Simulation summary

SnBNSe (100) [#4] / r²SCAN+rVV10 / surface energy 0.15 J/m^2
Cd3Sb2O8 (100) [#15] / r²SCAN / surface energy 0.51 J/m^2
Pt2OS (201) [#115] / r²SCAN (remark: may be polar) / surface energy 1.34 J/m^2
MnRuSn [Cmcm], (010) surface / r²SCAN / surface energy 1.17 J/m^2
Li2SiP2 [Fdd2], (111) surface / r²SCAN / surface energy 0.77 J/m^2
ordered Cd0.25Zn0.75Se (210) [#31] / r²SCAN+rVV10 / surface energy 0.48 J/m^2
Cs5TlSc2(BO3)4 (001) [#2] / r²SCAN / surface energy 0.17 J/m^2
Bi2Mg6Al3SbTe6 (10-13) [#157] / r²SCAN+rVV10 (remark: may be polar) / surface energy 0.70 J/m^2
ordered SnSe0.5S0.5 (012) [#26] / r²SCAN / surface energy 0.23 J/m^2
MgIn4ON4 (310) [#36] / r²SCAN+rVV10 / surface energy 1.58 J/m^2
Sc3ZrH4S2 (01-12) [#156] / GGA-PBEsol / surface energy 0.91 J/m^2
Zn2PI (100) [#33] / r²SCAN+rVV10 / surface energy 0.51 J/m^2